PBEsol gives a neutral Bi vacancy (site 2 of 2) in FeCuBi2O6 [R3] (40-atom cell) (remark: not the ground state) a theoretical gap between filled and empty levels of 0.000 eV.
r2SCAN+rVV10 gives aluminum replacing tin (next to 3 Si and 1 Sn) in Sn5Ge7Si4 [P3m1, trigonal] (1 in every 15 substituted) a theoretical gap between filled and empty levels of 0.000 eV.
HSE06 predicts that Ni substituting for Ag (site 2 of 2) in Ag2GaBO4 [I-4] (25% Ni) has a theoretical gap between filled and empty levels of 1.002 eV, a net spin moment of the cell of 1 μB and a largest spin moment on one atom of 0.999 μB.
WC gives ScNiF5 [C2/c] (remark: not the ground state) a theoretical gap between filled and empty levels of 1.162 eV.
HSE06 predicts that rhenium replacing tantalum in trirutile ZnTa2O6 (1 in every 8 substituted) has a theoretical gap between filled and empty levels of 1.341 eV, a net spin moment of the cell of 2 μB and a largest spin moment on one atom of 1.125 μB.
HSE06 gives silicon replacing phosphorus (site 1 of 2) in BaCoP2O7 [P-1, triclinic] (1 in every 12 substituted) a theoretical gap between filled and empty levels of 0.752 eV, a net spin moment of the cell of 19 μB and a largest spin moment on one atom of 3.119 μB.
LDA gives osmium replacing ruthenium in half-Heusler VRuSb (1 in every 8 substituted) a theoretical gap between filled and empty levels of 0.090 eV.
HSE06 predicts that a neutral Li interstitial in HfVO4 [P2/c] (24-atom cell) has a theoretical gap between filled and empty levels of 1.269 eV, a net spin moment of the cell of 5 μB and a largest spin moment on one atom of 1.786 μB.